First-principles data

CuIn₂AsTe₂ (I4̄m2, tetragonal); hybrid DFT (HSE06); calculated bandgap energy: 0.63 eV
MgHgZn₂S₄ (I4̄, tetragonal); DFT (r2SCAN); ΔE_f: -0.95 eV atom⁻¹
TlMn₂Cl₆ (P3̄1m, trigonal), (101̄2) face; r2SCAN+U+rVV10; ionization potential: 6.55 eV
Li₃Au₁₃ (Amm2, orthorhombic); isotropic Eliashberg theory in r2SCAN; isotropic Eliashberg T_c: 0.0 K